Simulation summary

| Crystal | System | Theory | Remark | ¹⁷O quadrupolar coupling constant C_Q [MHz] |
|---|---|---|---|---|
| underdense amorphous InGaZnO4 of density 5.24 g/cm³ | O atom (bonded to 2 Ga and 1 Zn at 1.80 to 1.95 Å), quenched sample no. 2, free of defects | HSE06 on r²SCAN geometries | such values missed their lab check; a learned potential made the glass | 5.19 |